DFT results

TlNi$_{8}$B$_{15}$O$_{32}$ (P1); r2SCAN+U; E$_{f}$ -2.10 eV atom⁻¹
HgCu4Dy (#216); r²SCAN; average vacancy-set energy 1.25 eV
HgCdTeS (R3m), interstitial H; the study of a defect (r2SCAN+rVV10, against HSE06's band edges); defect formation energy (DFE) with E$_{F}$ at the center of the band gap, under defect-favoring growth conditions 1.11 eV
Zn$_{3}$In$_{2}$Te$_{6}$ (C2); r2SCAN+rVV10; volume 31.6 Å^3/atom
Ir$_{2}$Ge$_{5}$ (C2/c), Zn interstitial defect; r²SCAN; interstitial zinc binding energy -0.66 eV; voltage for inserting one zinc atom -0.33 V; ΔV$_{rel}$(Zn_i) 16.2 Å³; change in the cell's net magnetic moment due to a single zinc interstitial 0.00 Bohr magnetons
(01-12) delafossite CuGaO$_{2}$ surface; r²SCAN; H$_{2}$O adsorption energy (ΔE$_{ads}$) at a cationic metal or metalloid center -0.69 eV; CO adsorption energy (ΔE$_{ads}$) at a cationic metal or metalloid center -0.31 eV; CO adsorption energy minus H$_{2}$O adsorption energy on a metal/metalloid cation 0.37 eV
(104) Sc$_{4}$Ni$_{3}$Ru surface (P4/mmm); r²SCAN (remark: on (104)); DFT-r2SCAN reaction barrier for H$_{2}$S dissociation starting from the free molecule and clean surface 0.00 eV
NiWO4 (P2/c); r2SCAN+rVV10; mass per unit volume 8.09 g cm⁻³; energy relative to competing phases -74 meV atom⁻¹
Sc$_{2}$(CN$_{2}$)$_{3}$ (R-3c); r2SCAN+rVV10; mass per unit volume 2.38 g cm⁻³; energy relative to competing phases -56 meV atom⁻¹; atomisation energy per atom 6.38 eV atom⁻¹
PbIn$_{2}$O$_{5}$ (Cmcm); HSE; volume 14.8 Å^3/atom
Ti$_{3}$Sn$_{5}$S$_{12}$ (Pm); r2SCAN+rVV10; rigidity modulus 21 GPa; elastic modulus (E) 53 GPa
Ga2Te3 (Cc); an optimally tuned hybrid with spin-orbit coupling; computed band gap 1.31 eV [experimental value: Ga2Te3 (sphalerite type, F-43m): band gap = 1.1 eV]
rock-salt SrTe (Fm-3m); r2SCAN with spin-orbit coupling; split-off energy Δ$_{0}$ at the VBM in r²SCAN 0.852 eV; valence-band-edge spin splitting calculated with r²SCAN 0.000 meV; linear-in-k spin-splitting parameter of the valence band edge from r²SCAN 0.00 eV Å; Rashba contribution to the spin texture at the valence band edge (r2SCAN) 0.00 %; conduction-band-edge spin splitting calculated with r²SCAN 0.000 meV
Ti$_{3}$GaN (Pm-3m); r²SCAN; mass per unit volume 5.51 g cm⁻³; energy relative to competing phases 111 meV atom⁻¹; atomisation energy per atom 5.40 eV atom⁻¹; total density of states (TDOS) at E$_{F}$ 0.82 per eV per atom
Sr$_{4}$Pd$_{3}$Ge (Pmm2); r²SCAN; mass per unit volume 5.43 g cm⁻³; energy relative to competing phases 43 meV atom⁻¹; atomisation energy per atom 3.54 eV atom⁻¹; total density of states (TDOS) at E$_{F}$ 0.47 per eV per atom
LiGdO$_{2}$ (Pnma); PBEsol, at the ground state's structure; predicted Ce³⁺ 5d level position below the host CBM 0.57 eV
TiNbFe4 (P-3m1), double counting: fixed, kelvin: 600; r2SCAN+DMFT at 600 K with a fixed double counting, paramagnetic; charge gap of the paramagnetic DMFT solution 0.0 eV
(11-20) CsK$_{2}$ surface (P6$_{3}$/mmc); r2SCAN+rVV10; surface energy γ 0.13 J m⁻²
ZrPd$_{2}$Cu (I4/mmm), neutral Cu vacancy, Cu-rich; r²SCAN; defect formation enthalpy ΔH$_{f}$ 1.15 eV
normal spinel Mg$_{2}$SnO$_{4}$ (Fd-3m); HSE06 with spin-orbit coupling where it matters, at 300 K; conduction-band DOS effective mass from HSE06 0.32 m0
Zr5CN4 (R-3m), interstitial Cl; r²SCAN (remark: with the framework broken); interstitial chlorine binding energy -5.52 eV
In$_{4}$AsP$_{3}$ (P-43m); r²SCAN; net magnetic moment μ 0.00 Bohr magnetons per atom
Tb$_{2}$PdAg (Fm-3m); r²SCAN; volume 22.5 Å^3/atom
Zn$_{12}$Ge$_{5}$O$_{20}$(CO$_{4}$) (P1); r2SCANh; net magnetic moment μ 0.00 Bohr magnetons per atom